Calculated properties

Crystal & Symmetry & Functional & Average DOS within approximately ±0.4 eV of the Fermi level [states/eV per atom] \\
\hline
LaAg8Te6 & No. 148 & PBEsol & 0.356 \\